DFT results

rev-vdW-DF2 gives Au3 Cs1 S2 (#164) a directional harmonic mean hole mass ⟨1/mh*⟩⁻¹ of 0.685 m_0. PBE+D3(BJ) gives an ultrathin sheet of Pt1 S2 Se2 Sn1 (#10) (2L) (remark: doubtful) a directional harmonic mean hole mass ⟨1/mh*⟩⁻¹ of 0.661 m_0. PBEsol predicts that Cd1 Mg1 Se2 Te2 Zn2 (#35) has a directional harmonic mean hole mass ⟨1/mh*⟩⁻¹ of 0.215 m_0. rVV10 predicts that an ultrathin sheet of Ge1 S1 Se1 Sn1 (#6) (1-layer-thick film) has a directional harmonic mean hole mass ⟨1/mh*⟩⁻¹ of 0.337 m_0. PBE predicts that Li2CdSnS4 (Pmn21) has a directional harmonic mean hole mass ⟨1/mh*⟩⁻¹ of 0.778 m_0. PBEsol predicts that Cd1 Mg3 S1 Se1 Te2 (#25) (remark: doubtful) has a directional harmonic mean hole mass ⟨1/mh*⟩⁻¹ of 0.389 m_0. PBE gives S1 Se3 Te1 Zn5 (#44) (remark: doubtful) a directional harmonic mean hole mass ⟨1/mh*⟩⁻¹ of 0.289 m_0. optB88-vdW predicts that In1 Lu1 O8 Ta2 (#3) (remark: doubtful) has a directional harmonic mean hole mass ⟨1/mh*⟩⁻¹ of 1.757 m_0. PBEsol gives Al4 In2 O12 W1 (#1) (remark: doubtful) a directional harmonic mean hole mass ⟨1/mh*⟩⁻¹ of 1.464 m_0. LDA gives S3 Se1 Te1 Zn5 (#44) (remark: doubtful) a directional harmonic mean hole mass ⟨1/mh*⟩⁻¹ of 0.479 m_0. PBEsol gives Ag1 Cs5 S1 Se2 (#8) a directional harmonic mean hole mass ⟨1/mh*⟩⁻¹ of 2.211 m_0. PBE gives F6 O4 Sn1 Zr3 (#225) a directional harmonic mean hole mass ⟨1/mh*⟩⁻¹ of 0.814 m_0. PBE predicts that MgZnAl4O8 (F-43m) (remark: doubtful) has a directional harmonic mean hole mass ⟨1/mh*⟩⁻¹ of 1.058 m_0. r2SCAN+D3(BJ) gives K2MgZnF6 (Fm-3m) (remark: doubtful) a directional harmonic mean hole mass ⟨1/mh*⟩⁻¹ of 4.706 m_0. PBE predicts that Hf3 La4 O12 (#148) has a directional harmonic mean hole mass ⟨1/mh*⟩⁻¹ of 1.121 m_0. LDA predicts that B3P2As (I-4m2) has a directional harmonic mean hole mass ⟨1/mh*⟩⁻¹ of 0.265 m_0. PBEsol gives Al1 Ga1 In2 S6 (#146) a directional harmonic mean hole mass ⟨1/mh*⟩⁻¹ of 0.633 m_0, a VRH shear modulus G of 32.63 GPa, an E_Hill of 87.38 GPa, a maximum phonon frequency at Γ (simulation cell) of 363.3 1/cm, a mixing energy relative to InGaS₃ and InAlS₃ in the R32 structure of -0.729 meV per atom and a Hill-averaged Poisson ratio of 0.339. PBE gives an ultrathin sheet of Bi2 Br3 I3 (#8) (2L) a directional harmonic mean hole mass ⟨1/mh*⟩⁻¹ of 1.700 m_0. optB88-vdW gives Bi1 Sb1 Se2 Te1 (#160) a directional harmonic mean hole mass ⟨1/mh*⟩⁻¹ of 0.173 m_0, a VRH shear modulus G of 20.44 GPa, an E_Hill of 51.14 GPa, a c11 of 74.13 GPa and a c12 of 23.00 GPa. r2SCAN+rVV10 gives GeSb2Se4 (R3m) a directional harmonic mean hole mass ⟨1/mh*⟩⁻¹ of 0.149 m_0. GLLB-SC gives Cd1 Mg2 S1 Se2 (#36) a directional harmonic mean hole mass ⟨1/mh*⟩⁻¹ of 0.650 m_0. PBE+D3(BJ) predicts that an ultrathin sheet of Hf1 Se6 Zr2 (#148) (1-layer-thick film) has a directional harmonic mean hole mass ⟨1/mh*⟩⁻¹ of 0.173 m_0. r2SCAN+D3(BJ) predicts that Hf1 S2 Se4 Sn2 (#8) (remark: doubtful) has a directional harmonic mean hole mass ⟨1/mh*⟩⁻¹ of 0.367 m_0. PBE+D3(BJ) gives a sheet of 24H-CdI2 (P3m1) (4 layers) a directional harmonic mean hole mass ⟨1/mh*⟩⁻¹ of 0.621 m_0. PBEsol predicts that Al1 Cl3 (#221) (remark: doubtful) has a directional harmonic mean hole mass ⟨1/mh*⟩⁻¹ of 1.029 m_0. PBEsol predicts that Ba1 Ca1 O6 Ti1 Zr1 (#216) (remark: doubtful) has a directional harmonic mean hole mass ⟨1/mh*⟩⁻¹ of 1.203 m_0. LDA gives Br6 Cd1 Hg3 I2 (#25) a directional harmonic mean hole mass ⟨1/mh*⟩⁻¹ of 0.536 m_0 and a mixing energy relative to CdHg₃I₈ and CdHg₃Br₈ in the Pmm2 structure of 0.355 meV per atom. PBE predicts that Ca1 O6 Pb1 Ti1 Zr1 (#82) (remark: doubtful) has a directional harmonic mean hole mass ⟨1/mh*⟩⁻¹ of 1.412 m_0. WC predicts that Bi2 Fe1 La1 O6 (#146) (remark: doubtful) has a directional harmonic mean hole mass ⟨1/mh*⟩⁻¹ of 2.117 m_0. PBE gives corundum-type In2O3 (R-3c) (remark: doubtful) a directional harmonic mean hole mass ⟨1/mh*⟩⁻¹ of 1.666 m_0. PBEsol predicts that an ultrathin sheet of S3 Se1 W2 (#8) (1-layer-thick film) has a directional harmonic mean hole mass ⟨1/mh*⟩⁻¹ of 0.447 m_0. revTPSS gives As3 Ga4 In4 P5 (#38) a directional harmonic mean hole mass ⟨1/mh*⟩⁻¹ of 0.124 m_0.